DFT results

rev-vdW-DF2 run on stack of α-In2Se3-type In2S3 (fourfold side down), α-In2Se3-type In2S3 (fourfold side down) and α-In2Se3-type In2S3 (fourfold side up) (bottom to top) in AbBcA BaAcB AcBbA stacking, sites lettered from the bottom, anions in capitals (remark: not checked against measurements; rough, as the gap is nearly or fully closed) finished: VBM relative to the vacuum level above = -5.558 eV, vacuum-aligned CBM (top-side vacuum reference) = -5.647 eV
r2SCAN+rVV10//rev-vdW-DF2 run on NH2NH* dissociation into NH2* and NH* on Rh(211) (remark: the same calculation in rev-vdW-DF2 missed its lab check; the slab's lower magnetic state isn't used) finished: barrier height from the adsorbed reactant to the transition state = 0.72 eV
HSE06 ΔSCF on r2SCAN+rVV10 geometries run on a-Al2O3 (7.2 OH/nm²), surface Al atom (bonded to 3 O, and to 2 F of the adsorbate; 0.9 Å below the adsorbate-free surface's top heavy atom) beside reacted XeF2 (split into Xe (with no bond to the surface) and 2 × F (on Al)), coverage 0.90 per nm² (remark: its lab check passed, but had no case like this; one small patch, and a learned potential made the glass; the surface is metastable, as it has a lower form; its calibration, in a metal, may not carry over; other products may be lower) finished: binding energy Eb of the aluminum 2p3/2 level with respect to the vacuum level of the surface without adsorbates (calibrated to one measured line) = 80.31 eV
rev-vdW-DF2 run on CH3CH(CH2)OH/W(110) (remark: this method missed its lab check) finished: ΔE_form with CH4, H2O and H2 gases as the energy reference = 1.26 eV
r2SCAN+rVV10 run on clean 2×1-reconstructed Si(001) with two top layers of Ge, neutral Sb atom on Si's site, 2.36 nm² cell (remark: this method missed its lab check; includes a rearrangement of the surface; may include the trapping of the dopant's carrier) finished: segregation energy to the 3rd atomic layer from the 9th, under a dimer row (negative = energetically favored) = -0.46 eV
RPBE run on SiH3Cl/Mo(110), clean surface, coverage 0.89 per nm², reacted: split into SiH2 (on Mo), H (on Mo) and Cl (on Mo), 1 Si-H and 1 Si-Cl bonds opened (remark: the same calculation in r2SCAN+rVV10 missed its lab check; other products may be lower) finished: reactive adsorption energy E_ads vs. gas-phase adsorbate (more negative = stronger binding) = -3.03 eV
HISS run on oxygen vacancy near the a-HfO2/a-In3GaZn2O8 interface, 4.0 Å into the amorphous In3GaZn2O8 from interface 1, at a site bonded to 3 In + 1 Zn (remark: one site in one model; the glass itself may hold the carrier; the defect moves or rebonds away from this site; not converged with the cell's size; a lower structure may be missing; the same calculation in HSE06 missed its lab check) finished: thermodynamic charge-state transition energy (+2/0) measured from the valence band top of amorphous In3GaZn2O8 = 3.13 eV
HSE06 run on Si, H interstitial (H_i), charge 0, spin 1/2, about D3d symmetry, nucleus: Si with 4 Si at 2.35 to 2.36 Å, 4.15 Å from the atom with the most spin, mean of 6 alike (remark: this charge is never the stable one; probably depends on the cell's size; the isotropic part lacks core polarization) finished: smallest-magnitude principal value of the ²⁹Si hyperfine tensor = -6.50 MHz, intermediate-magnitude principal value of the ²⁹Si hyperfine tensor = -6.51 MHz, silicon-29 hyperfine interaction along the principal axis of strongest coupling = -6.69 MHz
HSE06 run on peroxide defect formed by hole self-trapping (charge state +2) in low-density a-InGaZnO4 (5.53 g/cm³), on atoms within a few Å of an O site at the top of the valence band, originally bonded to Zn at 1.92 Å, Zn at 1.93 Å, Zn at 2.03 Å, In at 2.13 Å, Fermi level at the conduction band minimum, against the perfect film (remark: a learned potential made the glass; not checked against measurements, and a related check on crystals missed; one site in one model) finished: charged-state formation energy (q = +2) = 3.80 eV
r2SCAN+rVV10 run on Ru(0001) (clean surface), reaction [C5H14NSi]* + Hf(OiPr)4 → OiPr* + [C5H14NSi]Hf(OiPr)3* (Hf(OiPr)4 = tetraisopropoxohafnium) at a full inhibitor layer of (dimethylamino)trimethylsilane (bound by SiMe3(NMe2) → SiC5H14N* + ½ H2; 1.9 per nm²), 1.57 nm² cell (remark: an unconfirmed saddle) finished: Bader charge on the reacting Ru atom in the transition state = 0.16 e, Bader charge on the reacting N atom in the transition state = -1.48 e, Bader charge on the reacting Hf atom in the transition state = 2.59 e, Bader charge on the reacting O atom in the transition state = -1.18 e
r2SCAN run on Si-terminated fluorite CoSi2(111) under a thin melt-quenched Ru layer, layer of 30 atoms per nm², mean of 2 samples, cut with its top layer 0.77 Å above the next (Co) layer, 147 Å² surface cell (remark: a learned potential made the layer) finished: average interfacial Co-Ru bond length (added atoms to substrate) = 2.70 Å, average interfacial Si-Ru bond length (added atoms to substrate) = 2.54 Å
transition-state theory on rev-vdW-DF2//r2SCAN+rVV10 run on amorphous Si3N4, surface groups: 4.3 NH2/nm² + 4.3 NH/nm², reaction N-H* + MoO2Cl2 → N-MoO2Cl* + HCl at a full inhibitor layer of butyltrihydroxysilane (bound by Si(nBu)(OH)3 + NH2* → SiC4H11O3* + NH3; 3.4 per nm²), 1.16 nm² cell, gas at 10 Pa (remark: not checked against measurements; an unconfirmed saddle; its edge-sharing tetrahedra may be unusually reactive; one patch of a glass that a learned potential made; other bonds change too; the separated products may be too high; the slab has a lower form; with estimated vibrations) finished: log10 of the net rate per site in s⁻¹ at 250 °C, for this reaction in the absence of competing ones = -18.9, log10 of the net rate per site in s⁻¹ at 400 °C, for this reaction in the absence of competing ones = -14.9, log10 of the net rate per site in s⁻¹ at 550 °C, for this reaction in the absence of competing ones = -12.3